1. 3C-SiC (space group F-43m), Mo_Si defect, net spin 0 μB at charge +2 and 1 μB at charge +1: HISS + one-dimensional multiphonon theory with HSE06 coupling (remark: other routes probably dominate; such values missed their lab check badly, and real capture can be far faster) direct nonradiative multiphonon hole capture cross section at T = 300 K, initial charge state +1 3.8e-24 cm²
2. beta-Si3N4 (space group P63/m), nearest-neighbor Ti_Si–C_Si pair, net spin 0 μB at charge 0 and 1 μB at charge -1, in a metastable form at charge -1: HSE06 + one-dimensional multiphonon theory (remark: such values missed their lab check badly, and real capture can be far faster) electron trapping cross-section at 300 K, direct multiphonon mechanism, trap charge 0 before capture 3.5e-19 cm², electron trapping cross-section at 150 K, direct multiphonon mechanism, trap charge 0 before capture 2.9e-19 cm², electron trapping cross-section at 450 K, direct multiphonon mechanism, trap charge 0 before capture 6.7e-19 cm², direct multiphonon electron capture coefficient at 300 K for the defect in charge state 0 4.8e-12 cm³/s, apparent activation energy for thermally activated electron capture, from σn(T) near 300 K, capture at charge 0 0.03 eV